Simulation summary

scandium monosilicide (space group Cmcm, no. 63), (010) facet, outer planes as cut: Sc/Si/Si/Sc at depths of 0.0/0.6/2.2/2.7 Å, axes: 4.0 × 9.9 × 3.7 Å by optB88-vdW//rev-vdW-DF2 (remark: not checked against measurements) → work function 3.0 eV
rhodium silicide (space group Pnma, no. 62), (100) facet, outer planes as cut: Si/Rh2/Si/Si at depths of 0.0/1.0/2.1/2.8 Å, axes: 5.6 × 3.1 × 6.4 Å by rev-vdW-DF2 (remark: not checked against measurements) → work function 5.0 eV
(0001) face of titanium by RPBE → work function 4.0 eV
ruthenium metal (space group P6_3/mmc, no. 194), decohesion at a (0001) layer of lithium atoms substituting for ruthenium, Li at the cleaved surface after relaxation, Li areal density 3.95 nm⁻², i.e. 1 per 4 in-plane primitive cells, uncharged cell, interlayer spacing 2.13 Å at the cut by r2SCAN → work function (of the face with Li) 4.4 eV
Rh2Si (space group Pnma), (111) surface, outer planes as cut: Rh/Rh/Si/Si at depths of 0.0/0.2/0.3/0.5 Å, axes: 5.5 × 3.9 × 7.4 Å by r2SCAN+rVV10//rev-vdW-DF2 (remark: not checked against measurements) → work function 4.8 eV
iridium (111) face carrying 25% of a monolayer of O by PBEsol (remark: the added element's arrangement is assumed) → work function 5.7 eV
Ni2Al3 (space group P-3m1), (01-11) surface, outer planes as cut: Al/Ni/Al/Al at depths of 0.0/0.5/0.9/1.9 Å, axes: 4.0 × 4.0 × 4.9 Å by r2SCAN+rVV10//rev-vdW-DF2 (remark: not checked against measurements) → work function 4.6 eV
hafnium monosilicide (space group Pnma, no. 62), (011) facet, outer planes as cut: Hf2/Hf2/Si2/Si2 at depths of 0.0/0.8/1.6/2.2 Å, axes: 6.9 × 3.8 × 5.2 Å by optB88-vdW//rev-vdW-DF2 (remark: not checked against measurements) → work function 4.2 eV
pentamolybdenum trisilicide (space group I4/mcm, no. 140), (100) facet, outer planes as cut: Mo2/Mo2/Si2/Mo2 at depths of 0.0/0.5/1.0/1.9 Å, axes: 9.7 × 9.7 × 4.9 Å by optB88-vdW//rev-vdW-DF2 (remark: not checked against measurements) → work function 4.4 eV
WAl5 (space group P6_322, no. 182), (10-12) facet, outer planes as cut: Al2/Al2/AlW/Al2 at depths of 0.0/0.5/1.0/1.5 Å by rev-vdW-DF2 (remark: not checked against measurements) → work function 4.4 eV
Mo(110) with Mg on 1/4 of the lattice sites of the first layer by PBEsol (remark: the added element's arrangement is assumed) → work function 4.4 eV
titanium monosilicide (space group Pnma, no. 62), (111) facet, outer planes as cut: Si/Ti/Si/Si at depths of 0.0/0.1/0.8/1.1 Å, axes: 6.5 × 3.6 × 5.0 Å by optB88-vdW//rev-vdW-DF2 (remark: not checked against measurements) → work function 4.5 eV
NbSi2 (space group P6422), (10-11) surface, outer planes as cut: Si/NbSi/Nb/NbSi at depths of 0.0/0.5/1.1/1.7 Å by RPBE//rev-vdW-DF2 (remark: not checked against measurements) → work function 4.3 eV [expt.: NbSi2 (P6222): work function = 4.18 eV (298 K)]
dinickel silicide (space group Pnma, no. 62), (101) facet, outer planes as cut: Ni/Ni/Ni/Si at depths of 0.0/0.3/0.4/0.7 Å, axes: 5.0 × 3.7 × 7.0 Å by r2SCAN+rVV10//rev-vdW-DF2 (remark: not checked against measurements) → work function 4.8 eV [expt.: Ni2Si (Pnma): work function = 4.9 eV]
cobalt (space group P6_3/mmc, no. 194), decohesion at a (0001) layer of selenium atoms substituting for cobalt, Se at the cleaved surface after relaxation, Se areal density 4.78 nm⁻², i.e. 1 per 4 in-plane primitive cells, uncharged cell, interlayer spacing 1.98 Å at the cut by PBEsol → work function (of the face with Se) 4.8 eV
platinum silicide (space group Pnma, no. 62), (011) facet, outer planes as cut: Si2/Si2/Pt2/Pt2 at depths of 0.0/1.0/1.9/2.2 Å, axes: 5.7 × 3.6 × 6.0 Å by r2SCAN+rVV10//rev-vdW-DF2 (remark: not checked against measurements; the surface reconstructs far from this termination) → work function 4.4 eV [expt.: PtSi (Pnma): work function = 5.4 eV (300 K)]